Calculated properties

Nb3WO8 (space group Cmmm), at 12 GPa; r2SCAN; lattice constant a 6.909 Å; lattice constant b 6.939 Å; lattice constant c 5.589 Å; density 7.321 g/cm³; mean distance to the nearest neighbour 1.964 Å; shortest distance from W to its first shell of neighbours 1.911 Å
magnesium telluride (space group F-43m); PBEsol; lattice constant a 6.441 Å; density 3.777 g/cm³; mean distance to the nearest neighbour 2.789 Å; shortest distance from Mg to another atom 2.789 Å; vs experiment: a = 6.42 Å (zincblende); MgTe (β, wurtzite, P63mc): density 3.81 g/cm³